compound & case & theory & remark & result \\
\hline
Si-C bond breaking in SiF$_3$-CH=CH$_2$ by OH⁻ in aqueous solution, modelling a low-k film as deposited or plasma-exposed & 3 additional explicit water molecules, 1 M etchant, associative mechanism & ωB97M-V/SMD//B3LYP-D4 & this method missed its lab check & Gibbs energy barrier at 25 °C (largest rise from the reactants or any minimum reached first) 130.0 kJ/mol; log10 of the Eyring rate per bond in s⁻¹ (25 °C, 1 mol/L of etchant) -10.0; log10 of the second-order Eyring rate constant per bond in L mol⁻¹ s⁻¹ (25 °C, dilute limit) 0.8 \\
the aqueous cleavage of the Si-N bond of Si(OSi(OH)3)(OH)2-NHSiH3 (a cluster model of nitride with silica on it) by OH⁻ with N(CH3)4⁺ & 3 further explicit waters, etchant at 1 mol/L, its parts already together, associative path & r²SCAN-D4/SMD//B3LYP-D4 & this method missed its lab check; ωB97M-V's Si-N barriers are far below those from measured etch rates & Gibbs energy barrier at 25 °C (largest rise from the reactants or any minimum reached first) 48.7 kJ/mol; log10 of the Eyring rate per bond in s⁻¹ (25 °C, 1 mol/L of preassociated etchant) 4.3 \\
aqueous reaction of the H$_2$F$_3$⁻ ion with B(OH)F-OSi(OH)$_3$ (a model cluster for borosilicate glass) that breaks the B–O bond & 3 additional explicit water molecules, 1 M etchant, associative mechanism & ωB97M-V/SMD//B3LYP-D4 & this method missed its lab check; rough, as its top isn't a saddle & Gibbs energy barrier at 25 °C (largest rise from the reactants or any minimum reached first, even off the path) 39.5 kJ/mol; log10 of the Eyring rate per bond in s⁻¹ (25 °C, 1 mol/L of etchant) 5.9 \\
wet-etch reaction in which NH$_2$O⁻(aq) breaks the Si-Si bond of silicon native oxide modeled as a SiH(OSiH$_3$)$_2$-SiH$_3$ cluster & 3 additional explicit water molecules, 1 M etchant, associative mechanism & ωB97M-V/SMD//B3LYP-D4 & this method missed its lab check & Gibbs energy barrier at 25 °C (largest rise from the reactants or any minimum reached first) 33.3 kJ/mol; log10 of the Eyring rate per bond in s⁻¹ (25 °C, 1 mol/L of etchant) 7.0 \\
reaction Si(SiH$_3$)(OH)$_2$-SiH$_3$ + F⁻ (Si-Si cleavage, aqueous, Si cluster model) & 2 additional explicit water molecules, 1 M etchant, associative mechanism & LC-ωPBE-D3(BJ)/SMD//B3LYP-D4 & this method missed its lab check & Gibbs energy barrier at 25 °C (largest rise from the reactants or any minimum reached first) 49.8 kJ/mol; log10 of the Eyring rate per bond in s⁻¹ (25 °C, 1 mol/L of etchant) 4.1 \\
the aqueous cleavage of the Si-N bond of Si(NHSiH3)(NH2)2-NH2 (a cluster model of silicon nitride) by HF with H3PO4 & 3 further explicit waters, etchant at 1 mol/L, its parts already together, an alternative to the lowest path found, associative path & ωB97M-V/SMD//B3LYP-D4 & this method missed its lab check; ωB97M-V's Si-N barriers are far below those from measured etch rates & Gibbs energy barrier at 25 °C (largest rise from the reactants or any minimum reached first) 71.1 kJ/mol \\
aqueous cleavage of the Si-Si bond of SiF3-SiH2CH3 (a cluster model of carbon-doped silicon) by water & associative mechanism in pure water, 3 extra explicit H2O, alternative to the lowest-energy path found & LC-ωPBE-D3(BJ)/SMD//B3LYP-D4 & this method missed its lab check; a structure keeps a stray imaginary mode & Gibbs energy barrier at 25 °C (largest rise from the reactants or any minimum reached first) 133.4 kJ/mol \\
Si(OSiH$_3$)F$_2$–OSiH$_3$ + H2O (aqueous Si–O cleavage, SiO$_2$ cluster model) & no further explicit solvent waters, etchant at 1 M, direct pathway, no adduct & ωB97M-V/C-PCM//B3LYP-D4 & this method missed its lab check & Gibbs energy barrier at 25 °C (largest rise from the reactants or any minimum reached first) 127.1 kJ/mol; log10 of the Eyring rate per bond in s⁻¹ (25 °C, in pure water) -9.5 \\
neutral Al–P bond hydrolysis in AlCl2(H2O)–PH2 (AlP cluster model) in water & +3 explicit H2O, pure H2O, hydrolysis & ωB97M-V/C-PCM//B3LYP-D4 & this method missed its lab check; the metal has fewer neighbors than in many solids, so may react far more easily than its film; the metal may hold too few waters; ωB97M-V's barriers on metals are below measured ones & Gibbs energy barrier at 25 °C (largest rise from the reactants or any minimum reached first) 37.3 kJ/mol; log10 of the Eyring rate per bond in s⁻¹ (25 °C, in pure water) 6.3 \\
NH$_4$⁺-assisted cleavage by F⁻ of the Ge–Si bond in a GeH$_3$-SiH$_3$ cluster representing SiGe in water & with 3 additional explicit waters, etchant as a preformed complex at 1 M, direct adduct-free alternative to the lowest pathway located & PBE0-D3(BJ)/SMD//B3LYP-D4 & this method missed its lab check; rough, as a constrained structure stands in for a saddle; ωB97M-V's barriers for Ge and SiGe are far above those from measured etch rates & Gibbs energy barrier at 25 °C (largest rise from the reactants or any minimum reached first) 169.2 kJ/mol \\
Al–P oxidation by Br$_2$(aq) in AlP modeled as the Al(OH)$_2$(H$_2$O)-PH$_2$ cluster & stepwise oxidative pathway, 1 M etchant, 3 added explicit waters & ωB97M-V/C-PCM//B3LYP-D4 & this method missed its lab check; rough, as its top isn't a saddle; the metal has fewer neighbors than in many solids, so may react far more easily than its film; the metal may hold too few waters; ωB97M-V's barriers on metals are below measured ones & Gibbs energy barrier at 25 °C (largest rise from the reactants or any minimum reached first) 0.6 kJ/mol; log10 of the Eyring rate per bond in s⁻¹ (25 °C, 1 mol/L of etchant) 12.7 \\
H$_3$O⁺-mediated Si–N hydrolysis in the SiN_x cluster model SiF$_3$-NHSiF$_3$ in aqueous acid & 3 additional explicit water molecules, 1 M etchant, associative mechanism & ωB97M-V/C-PCM//B3LYP-D4 & this method missed its lab check; probably too high, as the hydronium must stay beside the bond; ωB97M-V's Si-N barriers are far below those from measured etch rates & Gibbs energy barrier at 25 °C (largest rise from the reactants or any minimum reached first) 69.0 kJ/mol; log10 of the Eyring rate per bond in s⁻¹ (25 °C, 1 mol/L of etchant) 0.7 \\
Al–P bond oxidation in AlCl2(H2O)-PH2 (AlP cluster model) by aqueous Br2 & 1 M etchant, +3 explicit H2O, multi-step oxidation & ωB97M-V/SMD//B3LYP-D4 & this method missed its lab check; rough, as its top isn't a saddle; the metal has fewer neighbors than in many solids, so may react far more easily than its film; the metal may hold too few waters; ωB97M-V's barriers on metals are below measured ones & Gibbs energy barrier at 25 °C (largest rise from the reactants or any minimum reached first) 4.1 kJ/mol; log10 of the Eyring rate per bond in s⁻¹ (25 °C, 1 mol/L of etchant) 12.1 \\
Si-O scission of Si(CF$_3$)(OH)$_2$-OSiH$_3$ by H2O aided by H$_3$PO$_4$ in water, modelling a low-k film or a silane-derived monolayer & 3 additional explicit H₂O, etchant at 1 mol L⁻¹, alternative pathway (associative) rather than the lowest found & r²SCAN-D4/SMD//B3LYP-D4 & this method missed its lab check & Gibbs energy barrier at 25 °C (largest rise from the reactants or any minimum reached first) 43.9 kJ/mol \\
aqueous-phase oxidation of GeH$_2$(SiH$_3$)-SiH$_3$ (a cluster representing SiGe) at the Ge-Si bond by the HO$_2$⁻ ion & stepwise oxidative pathway, 1 M etchant, 4 added explicit waters & r²SCAN-D4/SMD//B3LYP-D4 & this method missed its lab check; ωB97M-V's barriers for Ge and SiGe are far above those from measured etch rates & Gibbs energy barrier at 25 °C (largest rise from the reactants or any minimum reached first) 45.2 kJ/mol; log10 of the Eyring rate per bond in s⁻¹ (25 °C, 1 mol/L of etchant) 4.9 \\
aqueous HF/H$_3$O⁺ cleavage of the Ge–Ge bond in Ge(GeH$_3$)$_2$(OH)–GeH$_3$, a cluster model for germanium & 3 additional explicit water molecules, 1 M preassociated etchant, associative pathway & LC-ωPBE-D3(BJ)/SMD//B3LYP-D4 & this method missed its lab check; ωB97M-V's barriers for Ge and SiGe are far above those from measured etch rates & Gibbs energy barrier at 25 °C (largest rise from the reactants or any minimum reached first) 167.5 kJ/mol; log10 of the Eyring rate per bond in s⁻¹ (25 °C, 1 mol/L of preassociated etchant) -16.5 \\